Calculated properties

Sn3Pt2Se10 (P-3m1), +1% biaxial strain in the (0001) plane; r²SCAN+D3(BJ); average volume per atom: 24.2 A^3/atom
V7Ru (I4/mmm), -4.5% uniaxial strain along [001]; SOGGA11; density of states N(E) averaged over approximately E_F ± 0.2 eV: 1.141 states/eV per atom; strain energy: 18.86 meV/atom; uniaxial stress σ (positive in tension): -9.317 GPa
TiV5Cr2 (I4/mmm), on the lattice of TiV5W2; r²SCAN+rVV10 (remark: doubtful); density of states N(E) averaged over approximately E_F ± 0.2 eV: 1.361 states/eV per atom; spin polarisation in the vicinity of the Fermi level: 24.67 %; max. atomic spin moment m_s: 2.204 Bohr magnetons
V2Pd (Cmcm); r²SCAN+rVV10 (remark: doubtful: it includes the strain energy of another functional's geometry); energy per atom referenced to the Fmmm atomic arrangement: 32.31 meV/atom
Fe7Co3PdNi3 (P4mm); PET-OMat-S (machine-learned potential); lowest zone-center optical phonon frequency (negative if imaginary): 49.06 cm-1
Mg2Hg2Se3S (Pm); DFT-HSE06; a-axis lattice constant: 5.992 Å; b lattice parameter: 4.257 Å; lattice constant c: 8.442 Å; ρ: 5.542 g/cm³; mean nearest-neighbour distance: 2.541 Å; conventional unit-cell parameter β: 90.10 °
MgPb2ZnTe4 (Pmm2); WC; E_form: -0.30 eV atom⁻¹
MgS (P3m1); DFT-r2SCAN; calculated min. direct gap: 4.148 eV
Sc3Sn (Pm-3m), on the lattice of Ti3Sn; DFT-PBEsol; density of states N(E) averaged over approximately E_F ± 0.2 eV: 1.396 states/eV per atom; average Fermi velocity: 2.238 10⁵ m/s; modulus of rigidity (Hill average): 60.73 GPa; VRH Young's modulus: 161.0 GPa; single-crystal elastic constant C11: 198.2 GPa; single-crystal elastic constant C12: 131.8 GPa
CaYPTe (R3m), on the lattice of CaLaPTe; DFT-r2SCAN; calculated min. direct gap: 2.018 eV
TiCo2PtAl2 (Amm2); PBEsol+DMFT; largest screened d-shell local moment in the paramagnetic phase: 0.439 Bohr magnetons; instantaneous d-shell moment (maximum over sites): 1.583 Bohr magnetons; quasiparticle mass enhancement 1/Z: 1.651
Nb2W2S7Te (P3m1); HSE06+D3(BJ); calculated E_gap: 0.00 eV